Q: What does MACE-MPA-0 (machine-learned potential) give for a neutral vacant Pt site (Va_{Pt}) in PtPd₂Te₆ (space group P-3m1) (36-atom host supercell, chemical potentials taken from the elemental phases)?
A: The E_form is 1.78 eV.

Q: What does HSE06+D3 give for GeGaSbSe (space group P3m1)?
A: The cell volume per atom is 28.7 Å³ per atom.

Q: What does rVV10 give for a sheet of AuCoF6 (space group P-1) (2 layers)?
A: The largest atomic spin magnetic moment is 2.851 Bohr magnetons.

Task: estimate the DFT-r2SCAN result for BaSrAgBi(110) surface (space group F-43m) (8.6 Å thick layer).
Answer: surface energy 0.49 J m-2